Ba$_{2}$InF$_{7}$ in #14 | PET-MAD, harmonic, on a structure that the potential relaxed and DFT didn't | wavenumber of the lowest-lying q = 0 optical phonon computed with an ML potential (negative for an unstable mode): 52 1/cm | maximum phonon frequency at Γ from a machine-learned interatomic potential (no NAC): 452 1/cm | phonon ω$_{min}$ over cell-doubling q (ML potential, < 0 if imaginary): 30 1/cm | largest imaginary phonon frequency from a machine-learning potential (given as negative, 0 if none): 0 1/cm | MLIP maximum phonon frequency: 467 1/cm | first moment of the normalised phonon DOS from a machine-learned potential: 220 1/cm
Ho$_{3}$Co$_{11}$B$_{4}$ in #191 | r2SCAN | volume per atom: 11.7 Å³ per atom
FeCoGa$_{2}$ in #123 | r2SCAN | spin-spiral stabilization energy relative to the most stable collinear configuration: 0.0 meV per magnetic atom | spin-spiral rotation angle per unit length: 0 ° per nm | departure from collinearity between the closest mutually rotated neighbouring moments in the spiral: 0.00 degrees | fractional lowering of the spin-twist energy by competing exchange: 55 %
MoReO$_{6}$ in #129 | r²SCAN+U | enthalpy of formation: -1.87 eV per atom
Ru$_{2}$CrSi in #225 | r2SCAN | magnetic moment: 0.00 μB/atom
Fe5AgSe2 in P4mm | r²SCAN+rVV10 | density ρ: 6.52 g/cm^3 | decomposition energy (negative if stable): 121 meV atom⁻¹ | E$_{coh}$ per atom: 4.22 eV per atom | density of states at the Fermi level: 0.58 per eV per atom
Sr$_{2}$Co$_{2}$ScN$_{3}$ in #36 | r2SCAN | maximum magnetic moment on an individual atom: 1.39 μ_B | net magnetization: 0.00 T | FM stabilisation energy against the most favourable competing order: -329 meV per magnetic atom
CdGa$_{2}$SnSb$_{4}$ in #82 | r²SCAN+rVV10 | shear elastic modulus: 26 GPa | modulus of elasticity in tension: 67 GPa
Cu$_{4}$MgSc$_{4}$Ti$_{2}$S$_{12}$ in #166 | r2SCAN | enthalpy of formation: -1.47 eV per atom
SrCu$_{2}$RhN$_{3}$ in #2 | r2SCAN | density ρ: 5.89 g/cm^3 | decomposition energy (negative if stable): 47 meV atom⁻¹ | E$_{coh}$ per atom: 4.44 eV per atom | density of states at the Fermi level: 0.26 per eV per atom
MgMoO$_{3}$ in #9 | r²SCAN+U | enthalpy of formation: -2.39 eV per atom
Cs$_{2}$BaU$_{2}$O$_{7}$ in #139 | r²SCAN+U | volume per atom: 19.2 Å³ per atom
BiFe$_{3}$O$_{6}$ in #193 | r²SCAN+U+rVV10 | maximum magnetic moment on an individual atom: 3.88 μ_B | net magnetization: 0.00 T | FM stabilisation energy against the most favourable competing order: -74 meV per magnetic atom
HgWI6 in P-1 | r²SCAN+rVV10 (remark: without spin-orbit coupling) | computed electronic band gap: 0.15 eV
CoNb$_{8}$N$_{9}$ in #187 | r2SCAN | volume per atom: 11.3 Å³ per atom
Ag$_{2}$CrSi in #216 | r2SCAN | volume per atom: 16.0 Å³ per atom